Compound, Symmetry, Functional, Field gradient Vzz (Sr) [×10²¹ V/m²], Field gradient's asymmetry (Sr), Quadrupole coupling size (Sr) [MHz], Highest NQR line (Sr) [MHz], Field gradient Vzz (Sc) [×10²¹ V/m²], Field gradient's asymmetry (Sc)
O6 Sb1 Sc1 Sr2, P2₁/c, r²SCAN, -3.76, 0.49, 27.8, 4.53, 0.27, 0.79